Calculated properties

o-phase Hf0.5Zr0.5O2(100) on an amorphous SiO2 layer, O vacancy (charge -2; 3.0 Å into the orthorhombic Hf0.5Zr0.5O2 from the interface; nearest its centre are Zr at 1.7 Å, Hf at 2.1 Å and Zr at 2.3 Å) in a stack by PBEsol on HSE06 geometries (remark: atoms' shifts narrowly missed their lab check; one small model of the interface; the alloy is an ordered stand-in) => defect-induced Zr 3d core-level binding-energy shift without final-state effects, for an individual atom 1.7 Å from the defect centre -1.03 eV, defect-induced Hf 4f core-level binding-energy shift without final-state effects, for an individual atom 2.1 Å from the defect centre -0.37 eV, defect-induced Zr 3d core-level binding-energy shift without final-state effects, for an individual atom 2.3 Å from the defect centre -0.89 eV, defect-induced Hf 4f core-level binding-energy shift without final-state effects, for an individual atom 2.4 Å from the defect centre -0.86 eV, defect-induced O 1s core-level binding-energy shift without final-state effects, for an individual atom 2.5 Å from the defect centre -0.45 eV, defect-induced O 1s XPS binding energy shift in the initial-state approximation for the one atom of the lower-valued of 2 types located 2.6 Å from the center of the defect -0.53 eV